Formula & Space group & System & Method & Remark & Result \\
\hline
La3Pd5Si & Imma & DFT-r2SCAN optimised structure, a_0 < c_0 < b_0 & LAK + Boltzmann transport with a constant mean free path & the same calculation in r2SCAN missed its lab check & low-field Hall coefficient R_0 for H ∥ a at T = 295 K -8.24 ×10⁻¹⁰ m³/C; ordinary Hall effect (OHE) coefficient in a weak b-axis magnetic field at 295 K (negative for electrons) -4.55 ×10⁻¹⁰ m³/C; ordinary weak-field Hall coefficient at 295 K with the field along the c axis (negative for electron-like carriers) -3.50 ×10⁻¹⁰ m³/C; ordinary Hall coefficient R_0 in the weak-field limit at 295 K, averaged over directions (negative for electron-like carriers) -5.43 ×10⁻¹⁰ m³/C \\
binding of F⁻ to [TiF4(H2O)2]⁻ in water to give [TiF5(H2O)]²⁻ and H2O & - & - & ωB97M-V/SMD//B3LYP-D4 with 12 explicit outer waters & this method missed its lab check; the method's mean absolute error on like measurements is 1.8 log units & log stability constant (log₁₀ K) at 25 °C -1.4; standard Gibbs free energy of reaction at 25 °C 8.0 kJ/mol \\
Nb3Be2 & P4/mbm & (001)-oriented single crystal, current in the (001) plane at 90° to [100], completely diffuse boundary scattering at the surfaces & r²SCAN + a Boltzmann size-effect model & not checked against measurements; its bulk resistivity comes from a calculation that missed its lab check & resistivity of a 5 nm wide square wire at 295 K 72.0 μΩ-cm; resistivity of a 10 nm wide square wire at 295 K 59.4 μΩ-cm; resistivity of a 20 nm wide square wire at 295 K 53.4 μΩ-cm \\
a-HfO2 dielectric layer contacted on both sides by Ru(0001) & - & at interface 1 & HSE & one small model of the interface; run without spin; this method failed its lab check on electron barriers & hole barrier Φ_h (E_F to oxide VBM) 3.22 eV \\
CH3CN* on Co/Si-terminated CoSi(100) & - & - & rev-vdW-DF2 & this method missed its lab check on binding energies & harmonic Gibbs free energy of adsorption at 10 Pa and 200 °C -0.09 eV; harmonic Gibbs free energy of adsorption at 10 Pa and 300 °C 0.16 eV; harmonic Gibbs free energy of adsorption at 10 Pa and 400 °C 0.40 eV \\
rutile GeO2 & P42/mnm & oxygen vacancy defect, charge 0, atom: Ge with 5 O at 1.81 to 1.86 Å, 2.1 Å from the defect & r²SCAN & the vacancy's electrons may be shared out unevenly & ground-state Bader charge of Ge 2.44 e; shift in the QTAIM atomic charge of Ge from its value in the defect-free crystal -0.14 e \\
In-Ga-Zn oxide (amorphous, 1:3:2 metal atomic ratio) & - & Ga atom (neighbours O at 1.80, 1.84, 1.86 and 1.87 Å; nearest metal Zn at 2.92 Å; 2.35 Å from the defect) at interstitial H (charge +1; as a hydroxyl; nearest metals Ga at 2.3 Å, Zn at 2.7 Å, In at 2.7 Å, Ga at 2.9 Å and In at 2.9 Å) & HSE06 ΔSCF on r²SCAN geometries & not checked against measurements; a learned potential made the glass; without the cell's charged background, about 0.2 eV higher per unit of positive charge & core-electron binding energy shift ΔCEBE of Ga 2p from the Ga mean in the defect-free film 0.41 eV \\
In-Ga-Zn oxide (amorphous, 3:1:1 metal atomic ratio) & - & In atom (bonded to 5 O; to 6 O without the defect; 3.87 Å from the defect) at an O vacancy (charge 0; the missing O was bonded to 3 In; nearest metals In at 1.7 Å, In at 2.0 Å, In at 2.6 Å, Zn at 3.3 Å and In at 3.6 Å) & r²SCAN & such values missed their lab check, which had only other elements; a learned potential made the glass & ¹¹⁵In quadrupolar coupling constant C_Q -349 MHz; asymmetry parameter η of the electric field gradient tensor 0.49 \\
underdense amorphous InGaZnO4 of density 5.53 g/cm³ & - & O atom (bonded to 2 In and 2 Ga; 3.66 Å from the defect) at interstitial H (charge +1; as a hydroxyl; nearest metals In at 2.6 Å, In at 2.6 Å, Zn at 2.8 Å, Ga at 3.0 Å and Ga at 3.0 Å) & r²SCAN & such values missed their lab check; a learned potential made the glass & C_Q(¹⁷O) 1.55 MHz; asymmetry parameter η of the electric field gradient tensor 0.39 \\
single Sn adatom on free-standing monolayer h-BN with an H-terminated six-atom ring vacancy (6 rim atoms, one H each) & - & adsorption configuration, supercell of 72 atoms excluding the adatom & HSE06+rVV10 on r²SCAN+rVV10 geometries & - & top filled electronic level, measured from the vacuum level on the side where the atom sits -4.25 eV; bottom empty electronic level, measured from the vacuum level on the side where the atom sits -2.23 eV \\
isolated neutral Fe–Pd atom pair & - & most stable electronic state found, E = 0 for the dissociated atoms & scalar-relativistic CCSD(T) & not checked against measurements & E_int at R = 0.3 Å 7718.4 eV; E_int at R = 0.35 Å 5185.6 eV; E_int at R = 0.4 Å 3604.1 eV; E_int at R = 0.45 Å 2580.7 eV; E_int at R = 0.5 Å 1900.0 eV; E_int at R = 0.6 Å 1019.0 eV \\
LiNbO3-type LiTaO3 & - & indium substitutional on tantalum & DD-RSH-CAM & - & q_max (stable charge states) 4 e; lowest stable charge state -2 e \\
indium zinc oxide (amorphous, 1 In per 3 Zn) & - & O atom (bonded to 2 In and 1 Zn; 3.89 Å from the defect) at an O vacancy holding one H (charge +1; as H on metal; the missing O was bonded to 1 In and 3 Zn; nearest metals Zn at 1.9 Å, In at 2.1 Å, Zn at 2.3 Å, Zn at 2.8 Å and Zn at 3.2 Å) & r²SCAN & such values missed their lab check; a learned potential made the glass; the sign means little, as η is near 1 & C_Q(¹⁷O) 3.83 MHz; asymmetry parameter η of the electric field gradient tensor 0.94 \\
amorphous Si3N4, surface groups: 4.3 NH2/nm² + 4.3 NH/nm² & - & bis(ethylcyclopentadienyl)ruthenium adsorbed on a full inhibitor layer of 2,2,6,6-tetramethyl-3,5-heptanedione (enol) (bound by Hthd + NH2* → C11H19O2* + NH3; 1.7 per nm²), less one molecule per cell,, cell footprint 1.16 nm², gas pressure set to 10 Pa & transition-state theory on HSE06-D3(BJ)//r²SCAN+rVV10 & not checked against measurements; crowded by its periodic images; one patch of a glass that a learned potential made; the reference layer relaxed to a lower form; the slab has a lower form; with estimated vibrations & log10 of the equilibrium fractional coverage of the molecular (non-dissociated) precursor state at 250 °C, ignoring its reactions -4.9 \\
hydrogen-terminated Ge(001)-2×1 surface & - & reaction Ge2H6(g) + H* → GeH3* + GeH4(g) (exchange with a surface group; the molecule's Ge atom gives one of its own H atoms to the leaving group, and takes the surface's) at a surface Ge atom, 2.56 nm² surface cell & transition-state theory on RPBE//r²SCAN+rVV10 & not checked against measurements & log10 of the rate in s⁻¹ per unoccupied site for gas-phase reactant at 1 Torr crossing the barrier at 300 °C -11.3; log10 of the rate in s⁻¹ per unoccupied site for gas-phase reactant at 1 Torr crossing the barrier at 400 °C -9.1; log10 of the rate in s⁻¹ per unoccupied site for gas-phase reactant at 1 Torr crossing the barrier at 500 °C -7.5 \\
(0001)-oriented α-quartz SiO2 with 2 Cl in place of each of 7.0 O atoms per nm² of its originally bare, siloxane-bridged surface & - & removal of one surface atom as SiCl4(g), 1.44 nm² surface cell & HSE06//r²SCAN+rVV10 & not checked against measurements; a rebuilt layer, which a real surface needn't reach; an upper bound & lowest-energy removal cost among the sites examined, any ligands taken off the surface 3.12 eV \\
monoclinic ZrO2 & - & mercury substitutional on zirconium, net magnetization 1 μB (q = -1), 0 μB (q = -2) & HSE & one charge is never the lowest (negative U); such barriers missed their lab check, and real ones can be far lower & classical activation energy for electron capture at charge -1, from the CC diagram 2.11 eV \\
rhombohedral LaAlO3 & R-3c & vacancy of La next to a vacancy of O, in its lowest form at each charge & HSE & rough, as the host's stress is far from linear; one charge is only metastable; not checked against measurements & pressure coefficient of the (0/-1) charge transition level with respect to the valence band edge -2 meV/GPa; pressure coefficient of E_C − ε(0/-1) -7 meV/GPa \\
gas-phase reaction Fe(C6H6)(chd) → Fe(C6H6) + chd & - & chd: 1,3-cyclohexadiene & a collision-limit estimate on PBE0-D3(BJ) & not checked against measurements; the functionals disagree widely & log10 of the upper-bound first-order rate constant (s⁻¹) in the high-pressure limit at 200 °C -2.9; log10 of the upper-bound first-order rate constant (s⁻¹) in the high-pressure limit at 300 °C 1.1; log10 of the upper-bound first-order rate constant (s⁻¹) in the high-pressure limit at 400 °C 3.9 \\
the gas-phase reaction In(NCO)3 → In(NCO)2 + NCO & - & - & a collision-limit estimate on ωB97M(2)//PBE0-D3(BJ) & not checked against measurements & log10 of the upper-bound first-order rate constant (s⁻¹) in the high-pressure limit at 200 °C -20.1; log10 of the upper-bound first-order rate constant (s⁻¹) in the high-pressure limit at 300 °C -13.3; log10 of the upper-bound first-order rate constant (s⁻¹) in the high-pressure limit at 400 °C -8.5 \\
InN(11-20) surface without adsorbates & - & reaction Sc (adatom) + In (top layer) → Sc (top layer) + In (adatom) (an adatom's exchange into the top layer), 1.40 nm² surface cell & r²SCAN+rVV10 & not checked against measurements & ΔE_rxn -3.49 eV \\
gaseous CFClBr2 & - & name: dibromochlorofluoromethane & binary-encounter-Bethe (BEB) theory on Hartree-Fock orbitals with an ωB97M-V threshold & not checked against measurements & total electron ionization cross section at 12 eV 0.199 Å²; total electron ionization cross section at 15 eV 1.70 Å²; total electron ionization cross section at 20 eV 4.55 Å²; total electron ionization cross section at 30 eV 8.51 Å²; total electron ionization cross section at 50 eV 11.8 Å²; total electron ionization cross section at 70 eV 12.5 Å² \\
planar-constrained hexagonal h-GaN with 16.7% of the cations replaced by Ca and 16.7% by Ge & - & fully relaxed, single Ga32Ca8Ge8N48 SQS & r²SCAN+rVV10 & - & mean Bader net atomic charge on gallium 1.67 e; mean Bader net atomic charge on calcium 1.43 e; mean Bader net atomic charge on germanium 2.03 e; mean Bader net atomic charge on nitrogen -1.69 e \\
bare tungsten(110) & - & reaction Ru(EtCp)2 → Ru(EtCp)* + EtCp* (Ru(EtCp)2 = bis(ethylcyclopentadienyl)ruthenium) at a full inhibitor layer of pyridine (bound by pyridine → C5H4N* + ½ H2; 4.7 per nm²), less one molecule per cell,, 1.48 nm² supercell & optB88-vdW//r²SCAN+rVV10 & not checked against measurements; a spectator ligand has slipped on or left its metal; from a constrained structure, not a true saddle; the inhibitors move aside, over an unknown barrier; the true top may be higher & transition-state energy relative to the separated reactants 2.04 eV; activation barrier relative to the adsorbed state 3.20 eV; TS energy on the inhibited surface relative to that on the uninhibited surface, each at its best site 4.80 eV \\